DFT results

With DD-RSH-CAM, we obtain for a substitutional Ti impurity at the Sc site (Ti_Sc) (site 1 of 2) in scandium gallium oxide ScGaO3 (R3, rhombohedral) (1/8 substitution) (remark: doubtful) a theoretical widest DOS gap near the Fermi level EF of 4.507 eV.
Calculations on a (001)-oriented intermetallic Mg2PdSn2 surface (I41/amd, tetragonal) (9.8 Å thick film) with r2SCAN+rVV10 (remark: doubtful: it includes the strain energy of another functional's geometry) yield an E_surf of 0.92 J/m2.
With HSE12, we obtain for a sheet of BiSeBr (P63mc) (2 layers) (remark: doubtful) an ionization energy of 7.19 eV.
Calculations on the (0001) surface of Sc4Rh2Ga (R-3m) (21.8 Å film) with HISS (remark: doubtful: it includes the strain energy of another functional's geometry) yield an E_surf of 1.13 J/m2.
Calculations on a sheet of GaSF (Pnnm) (1 layer) with HSE06+D3 yield a cleaving energy of 0.30 J/m2.
With HSE12s, we obtain for the (10-11) facet of sodium manganese chloride NaMnCl3 (R-3, rhombohedral) (21.6 Å thick film) a theoretical band gap Eg of 5.24 eV.
With DFT-r2SCAN, we obtain for hcp Al a mean density of states in a window of roughly ±0.4 eV centred on EF of 0.404 states/eV per atom.
Calculations on a (110)-oriented intermetallic YSc4 surface (I4/mmm, tetragonal) (9.3 Å thick film) with DFT-HSE06 yield a mean density of states in a window of roughly ±0.2 eV centred on EF of 1.551 states/eV per atom.
With PET-OMat-S+D3(BJ) (machine-learned potential), we obtain for Zr4I4Br3Cl (P1) a Voigt–Reuss–Hill shear modulus of 16.40 GPa, an aggregate Young's modulus Y (VRH) of 41.26 GPa, a maximum phonon frequency at Γ (simulation cell) of 282.5 cm^-1, a mixing enthalpy with respect to Cm ZrICl and Cm ZrIBr of 1.055 meV atom⁻¹ and a Voigt-Reuss-Hill Poisson ratio ν_VRH of 0.258.
Calculations on a substitutional Co impurity at the Fe site (Co_Fe) in iron thallium selenide Fe2TlSe2 (I4/mmm, tetragonal) (1/10 substitution) with DFT-r2SCAN yield a total spin magnetic moment of the cell of 33.99 Bohr magnetons and a maximum local spin moment of 3.289 Bohr magnetons.
Calculations on AlGa3P2As2 (Fmm2, orthorhombic) with SevenNet-0 (machine-learned potential) yield a Debye temperature derived from elastic moduli of 324.7 K.
Calculations on the tantalum vanadium tin selenide TaVSn2Se8 (P-1, triclinic) with HSE06+D3(BJ) (remark: doubtful: the cell and its end members may not have kept one structure) yield a mixing enthalpy with respect to C2/m TaSnSe4 and C2/m VSnSe4 of -39.51 meV atom⁻¹.
Calculations on a (10-11)-oriented intermetallic RhPt2Sn4 surface (R-3m, rhombohedral) (3.6 Å thick film) with DFT-PBEsol yield an E_surf of 0.95 J/m2.
Calculations on the (010) facet of silver zinc indium telluride AgZnInTe3 (Cm, monoclinic) (8.9 Å thick film) with PET-OMat-S (machine-learned potential) yield an E_surf of 0.20 J/m2.
With r2SCAN-L, we obtain for a substitutional Lu impurity at the Sr site (Lu_Sr) in ordered Sr0.5Ca0.5N2 (C2, monoclinic) (1/4 substitution) (remark: doubtful: it includes the strain energy of another functional's geometry) a substitutional energy of -0.36 eV.
With DFT-PBEsol, we obtain for a neutral missing O atom (Va_O) (site 1 of 4) in VMnP2O8F2 (P-1, triclinic) (28-atom simulation cell) a total spin magnetic moment of the cell of 10 Bohr magnetons and a maximum local spin moment of 3.634 Bohr magnetons.
With PET-OMAD-S+D3(BJ) (machine-learned potential), we obtain for HfSnS4 (C2/c) a bulk modulus of 43 GPa.
Calculations on a (110)-oriented intermetallic Y3Cu2 surface (Cmmm, orthorhombic) (12.7 Å thick film) with mBEEF yield a mean density of states in a window of roughly ±0.2 eV centred on EF of 1.014 states/eV per atom.
Calculations on the (11-20) surface of CrIr2Pd (R-3m) (6.7 Å film) with DFT-HSE06 (remark: doubtful: it includes the strain energy of another functional's geometry) yield an E_surf of 2.63 J/m2.
With GAM, we obtain for the (11-20) surface of SrNiCuSi (P-6m2) (6.1 Å film) an electron work function of 3.19 eV.
Calculations on the (10-10) facet of rubidium sodium iridium bromide Rb2NaIrBr6 (P-3m1, trigonal) (19.1 Å thick film) with DFT-PBEsol yield a theoretical band gap Eg of 1.72 eV.
With DFT (LDA), we obtain for a substitutional O impurity at the C site (O_C) in titanium aluminum carbide Ti3AlC2 (P63/mmc, hexagonal) (1/16 substitution) (remark: doubtful: it includes the strain energy of another functional's geometry) a substitutional energy of -4.49 eV.
Calculations on a substitutional Zr impurity at the Bi site (Zr_Bi) in cesium lithium bismuth chloride Cs2LiBiCl6 (Fm-3m, cubic) (1/4 substitution) with DFT-PBEsol yield a theoretical widest DOS gap near the Fermi level EF of 3.536 eV and a theoretical HOMO-LUMO gap of 0.000 eV.
Calculations on intermetallic IrRh2Al4 (Cmmm, orthorhombic) with DFT-HSE06 yield an atomic volume of 14.6 Å³ per atom.
With DFT-PBEsol, we obtain for a substitutional Sn impurity at the Sb site (Sn_Sb) in In4P2AsSb (P-4m2, tetragonal) (1/4 substitution) (remark: doubtful) a total spin magnetic moment of the cell of 0.254 Bohr magnetons and a maximum local spin moment of 0.050 Bohr magnetons.
Calculations on a substitutional As impurity at the Mo site (As_Mo) (site 2 of 2) in zinc molybdenum oxide Zn3Mo2O9 (P21/m, monoclinic) (1/4 substitution) with DFT-r2SCAN yield an a of 7.665 Å, a unit-cell parameter b of 7.017 Å, a lattice parameter c of 8.118 Å, a mean dopant–neighbour distance over the 4 closest atoms of 1.694 Å and a ΔV_atom/V_atom of -4.669 %.
Calculations on Ni2Zn2Ge (P-3m1) with DFT-r2SCAN yield an a of 3.943 Å, a lattice parameter c of 4.990 Å, a D_calc of 7.926 g/cm^3, a mean NN distance of 2.411 Å and a minimum interatomic distance of 2.366 Å.
With BEEF-vdW, we obtain for the hafnium niobium vanadium carbide Hf2Nb2VC5 (R-3m, rhombohedral) a mean density of states in a window of roughly ±0.4 eV centred on EF of 0.336 states/eV per atom.
With MS1, we obtain for an atomically thin sheet of CDW phase of 1T-TiSe2 (2-layer stack) an ionization energy of 5.36 eV.
Calculations on a substitutional Te impurity at the Br site (Te_Br) in Tl2O2ClBr (Pmm2, orthorhombic) (1/4 substitution) with DFT (LDA) yield a total spin magnetic moment of the cell of 1 Bohr magnetons and a maximum local spin moment of 0.380 Bohr magnetons.
Calculations on an atomically thin sheet of ZnCaAsCl (R-3m, rhombohedral) (2-layer stack) with HSEsol yield a theoretical band gap Eg of 1.72 eV.
With BEEF-vdW, we obtain for Hf substituting for Sc in ScCuGa2 (P4/mmm) (1 in 8) a mean density of states in a window of roughly ±0.4 eV centred on EF of 0.485 states/eV per atom.